Simulation summary

Task: estimate the HSE06 result for Cl6HPuRb2 [P-1].
Answer: theoretical least direct gap 3.70 eV

Q: What does HSE06 give for Ag3F12Na4Pb [Im-3]?
A: The theoretical least direct gap is 3.64 eV and the theoretical band gap with spin-orbit coupling is 3.03 eV.